Calculated properties

r2SCAN-D4/SMD//B3LYP-D4 run on F⁻-induced Si–Si bond scission in the silicon model cluster SiH(SiH3)(OH)–SiH3 in water, with 3 extra explicit water molecules and 1 M etchant, via an associative route (remark: this method missed its lab check; no saddle was found, so a constrained structure stands in for it) finished: Gibbs free energy of TS2 (Si–Si bond cleavage) relative to the separated reactants at 25 °C = 56.3 kJ mol⁻¹
DLPNO-CCSD(T)/CBS//B3LYP-D4 plus ωB97M-V/SMD solvation run on F⁻-induced Si–Si bond scission in the silicon model cluster SiH2(SiH3)–SiH3 in water, with 3 extra explicit water molecules and 1 M etchant, via an associative route (remark: this method missed its lab check; no saddle was found, so a constrained structure stands in for it) finished: Gibbs free energy of TS2 (Si–Si bond cleavage) relative to the separated reactants at 25 °C = 107.3 kJ mol⁻¹
r2SCAN-D4/SMD//B3LYP-D4 run on Ge–Si bond oxidation in GeH(SiH3)2-SiH3 (SiGe model cluster) by aqueous HO2⁻, extra explicit H2O: 3, etchant: 1 mol/L, reaction type: multistep oxidation (remark: this method missed its lab check; no saddle was found, so a constrained structure stands in for it) finished: Gibbs energy of the Ge–Si cleavage transition state (TS2) at 25 °C measured from the reactants at infinite separation = 20.7 kJ mol⁻¹
ωB97M-V/C-PCM//B3LYP-D4 run on the aqueous cleavage of the Si-O bond of Si(OH)3-OH by HF, no further explicit waters, etchant at 1 mol/L, associative path (remark: this method missed its lab check; in ωB97M-V/SMD it lies below a neighboring minimum, so is no barrier from that side) finished: Gibbs energy of the Si–O cleavage transition state (TS2) at 25 °C measured from the reactants at infinite separation = 7.1 kJ mol⁻¹
ωB97M-V/C-PCM//B3LYP-D4 run on Ge(SiH3)F2-SiH3 + CH3C(O)OOH reaction in water (Ge-Si bond oxidation, cluster model of SiGe), extra explicit H2O: 3, etchant: 1 mol/L, reaction type: multistep oxidation (remark: this method missed its lab check; no saddle was found, so a constrained structure stands in for it) finished: Gibbs energy of the Ge–Si cleavage transition state (TS2) at 25 °C measured from the reactants at infinite separation = 74.1 kJ mol⁻¹
ωB97M-V/SMD//B3LYP-D4 run on Ge–Si bond cleavage in Ge(SiH3)(OH)2-SiH3 (a cluster model of SiGe) by HF2⁻ in aqueous solution, 1 further explicit water, etchant at 1 mol/L, associative path (remark: this method missed its lab check; no saddle was found, so a constrained structure stands in for it; with so few waters the separated reactants lie too high, so the etchant seems too reactive) finished: Gibbs energy of the Ge–Si cleavage transition state (TS2) at 25 °C measured from the reactants at infinite separation = 129.8 kJ mol⁻¹
LC-ωPBE-D3(BJ)/SMD//B3LYP-D4 run on H3PO4-assisted Si(OH)3-NH2 + H2O reaction (aqueous Si–N cleavage, silicon nitride cluster model), with 3 extra explicit water molecules and 1 M etchant, via an associative route (remark: this method missed its lab check; in ωB97M-V/SMD it lies below a neighboring minimum, so is no barrier from that side) finished: free energy of the hydrogen-transfer transition state TS2 with respect to the isolated reactants at 25 °C = -9.1 kJ mol⁻¹
LC-ωPBE-D3(BJ)/SMD//B3LYP-D4 run on hydrolytic cleavage of the silicon–oxygen bond of the SiO2 model compound Si(OH)3-OSiH3 by H2O in an aqueous medium, associative pathway in pure water, 4 extra explicit H2O (remark: this method missed its lab check; in ωB97M-V/SMD it lies below a neighboring minimum, so is no barrier from that side) finished: free energy of the hydrogen-transfer transition state TS2 with respect to the isolated reactants at 25 °C = 78.6 kJ mol⁻¹, Gibbs free energy of TS3 (Si-O bond cleavage) relative to the separated reactants at 25 °C = 75.3 kJ mol⁻¹
DLPNO-CCSD(T)/CBS//B3LYP-D4 plus ωB97M-V/SMD solvation run on hydrolytic cleavage of the Si–F bond in SiH3-F in liquid water, associative pathway in pure water, 3 extra explicit H2O (remark: this method missed its lab check; in ωB97M-V/SMD it lies below a neighboring minimum, so is no barrier from that side) finished: ΔG‡ of TS2 (2 H transfers) measured from the separated reactants at 25 °C = 76.8 kJ mol⁻¹, Gibbs energy ΔG at 25 °C of the third TS referenced to the separated reactants (Si–F bond rupture accompanied by 2 hydrogen transfers) = 79.7 kJ mol⁻¹
r2SCAN-D4/SMD//B3LYP-D4 run on the aqueous cleavage of the Si-Ge bond of Si(GeH3)3-GeH3 (a cluster model of SiGe) by OH⁻, 3 further explicit waters, etchant at 1 mol/L, associative path (remark: this method missed its lab check; no saddle was found, so a constrained structure stands in for it) finished: Gibbs energy of the Si–Ge cleavage transition state (TS2) at 25 °C measured from the reactants at infinite separation = 63.7 kJ mol⁻¹
r2SCAN-D4/SMD//B3LYP-D4 run on B–O bond cleavage in B(OH)2-OB(OH)2 (a cluster model of B2O3) by H3PO4 in aqueous solution, with 3 extra explicit water molecules and 1 M etchant, via an associative route (remark: this method missed its lab check; in ωB97M-V/SMD it lies below a neighboring minimum, so is no barrier from that side) finished: free energy of the hydrogen-transfer transition state TS2 with respect to the isolated reactants at 25 °C = 31.1 kJ mol⁻¹
ωB97M-V/SMD//B3LYP-D4 run on HF-induced Si-Br cleavage in Si(SiH3)3-Br (halogen-etched Si cluster model, aqueous), 1 further explicit water, etchant at 1 mol/L, associative path (remark: this method missed its lab check; no saddle was found, so a constrained structure stands in for it) finished: Gibbs energy of the Si–Br cleavage transition state (TS2) at 25 °C measured from the reactants at infinite separation = 82.3 kJ mol⁻¹